r²SCAN predicts that an O atom (bonded to 3 In and 1 Ga at 1.83 to 2.35 Å) in reduced-density amorphous InGaZnO4 (ρ = 5.24 g cm⁻³) (defect-free quenched configuration #7) (remark: such values missed their lab check; a learned potential made the glass) has a NQCC C_Q for ¹⁷O of -2.82 MHz and an electric field gradient asymmetry parameter of 0.69. r²SCAN predicts that an O atom (bonded to 4 In and 1 Ga; to 3 In and 1 Ga without the defect; 3.42 Å from the defect) at interstitial H (charge -1; as H on metal; nearest metals Zn at 1.6 Å, Zn at 1.7 Å, In at 2.6 Å, In at 2.7 Å and In at 3.5 Å) in a-In–Ga–Zn–O with cation ratio In:Ga:Zn = 3:1:1 (remark: such values missed their lab check; a learned potential made the glass; usually not the lowest form at this charge; includes a lasting rearrangement of the glass; the sign means little, as η is near 1) has a NQCC C_Q for ¹⁷O of 2.23 MHz and an electric field gradient asymmetry parameter of 0.93. HSE06 on r²SCAN geometries predicts that an O atom (bonded to 1 In and 3 Zn; 3.96 Å from the defect) at an O vacancy holding one H (charge -1; as H on metal; the missing O was bonded to 2 In and 1 Zn; nearest metals In at 1.9 Å, Zn at 2.1 Å, In at 2.2 Å, In at 3.2 Å and Zn at 3.6 Å) in amorphous In-Zn oxide (In:Zn = 1:1) (remark: such values missed their lab check; a learned potential made the glass; the structure isn't a minimum in HSE06; it may ionize in a larger cell; metals trap two of the electrons, and in HSE06 such forms are almost never as stable as charge +1) has a NQCC C_Q for ¹⁷O of -1.88 MHz. r²SCAN predicts that an O atom (bonded to 2 In and 1 Ga; to 3 In and 1 Ga without the defect; 2.21 Å from the defect) at interstitial H (charge +1; as a hydroxyl; nearest metals In at 2.6 Å, In at 2.7 Å, In at 2.7 Å, In at 3.0 Å and Ga at 3.0 Å) in amorphous In-Ga-O with In:Ga = 1:1 (remark: such values missed their lab check; a learned potential made the glass; includes a lasting rearrangement of the glass) has a NQCC C_Q for ¹⁷O of 4.15 MHz and an electric field gradient asymmetry parameter of 0.68. LAK on r²SCAN geometries predicts that an O atom (bonded to 1 Ga and 3 Zn; 2.88 Å from the defect) at an O vacancy holding one H (charge +1; as H on metal; the missing O was bonded to 1 Ga and 2 Zn; nearest metals Ga at 1.8 Å, Zn at 1.9 Å, Zn at 2.3 Å, Zn at 2.6 Å and Ga at 3.3 Å) in a-In–Ga–Zn–O with cation ratio In:Ga:Zn = 1:3:6 (remark: such values missed their lab check; a learned potential made the glass) has a NQCC C_Q for ¹⁷O of -2.21 MHz. HSE06 on r²SCAN geometries gives an O atom (bonded to 3 In and 1 Zn; 3.04 Å from the defect) at an O vacancy holding one H (charge +1; as H on metal; the missing O was bonded to 2 Ga and 1 Zn; nearest metals Ga at 1.8 Å, Zn at 2.1 Å, Ga at 2.3 Å, Zn at 2.9 Å and In at 3.2 Å) in a-In–Ga–Zn–O with cation ratio In:Ga:Zn = 2:1:2 (remark: such values missed their lab check; a learned potential made the glass) a NQCC C_Q for ¹⁷O of 3.45 MHz. HSE06 on r²SCAN geometries predicts that an O atom (bonded to 1 In, 1 Ga and 2 Zn; 3.96 Å from the defect) at interstitial H (charge +1; as a hydroxyl; nearest metals In at 2.5 Å, In at 2.6 Å, Zn at 2.7 Å, In at 2.8 Å and Zn at 2.8 Å) in amorphous In-Ga-Zn oxide (In:Ga:Zn = 1:1:2) (remark: such values missed their lab check; a learned potential made the glass) has a NQCC C_Q for ¹⁷O of 2.70 MHz. r²SCAN with semicore states gives an O atom (bonded to 1 In, 1 Ga and 2 Zn at 1.90 to 2.19 Å) in amorphous In-Ga-Zn oxide (In:Ga:Zn = 4:2:3) (defect-free, quenched sample 1) (remark: such values missed their lab check; a learned potential made the glass) a NQCC C_Q for ¹⁷O of 2.71 MHz. LAK on r²SCAN geometries predicts that an O atom (bonded to 3 In; 3.12 Å from the defect) at an O vacancy (charge +2; the missing O was bonded to 4 In; nearest metals In at 2.2 Å, In at 2.3 Å, In at 2.3 Å, In at 2.7 Å and In at 3.6 Å) in amorphous In2O3 (remark: such values missed their lab check; a learned potential made the glass; includes a lasting rearrangement of the glass) has a NQCC C_Q for ¹⁷O of 4.37 MHz. LAK on r²SCAN geometries gives an O atom (bonded to 1 In, 2 Ga and 1 Zn; to 1 In, 1 Ga and 1 Zn without the defect; 2.62 Å from the defect) at interstitial H (charge -1; as a hydroxyl; nearest metals Ga at 2.4 Å, Zn at 2.4 Å, Ga at 2.6 Å, In at 2.8 Å and Zn at 2.9 Å) in a-In–Ga–Zn–O with cation ratio In:Ga:Zn = 2:2:1 (remark: such values missed their lab check; a learned potential made the glass; it may ionize in a larger cell; metals trap two of the electrons, and in HSE06 such forms are almost never as stable as charge +1) a NQCC C_Q for ¹⁷O of -2.96 MHz. r²SCAN predicts that an O atom (bonded to 4 In; 3.06 Å from the defect) at interstitial H (charge +1; as a hydroxyl; nearest metals In at 2.5 Å, In at 2.6 Å, In at 2.6 Å, In at 2.9 Å and In at 3.1 Å) in a-In–Ga–Zn–O with cation ratio In:Ga:Zn = 10:1:1 (remark: such values missed their lab check; a learned potential made the glass) has a NQCC C_Q for ¹⁷O of 1.36 MHz and an electric field gradient asymmetry parameter of 0.77. LAK on r²SCAN geometries predicts that an O atom (of a hydroxyl; neighbours In at 2.10 Å (which has 4 O), In at 2.21 Å (6 O); H at 0.983 Å; 0.98 Å from the defect) at interstitial H (charge -1; as a hydroxyl; nearest metals In at 2.6 Å, In at 2.8 Å, In at 2.8 Å, In at 2.9 Å and Ga at 3.0 Å) in amorphous In-Ga-O with In:Ga = 3:1 (remark: such values missed their lab check; a learned potential made the glass; the structure isn't a minimum in HSE06; it may ionize in a larger cell; metals trap two of the electrons, and in HSE06 such forms are almost never as stable as charge +1; includes a lasting rearrangement of the glass; the sign means little, as η is near 1) has a NQCC C_Q for ¹⁷O of -5.49 MHz and an electric field gradient asymmetry parameter of 0.85.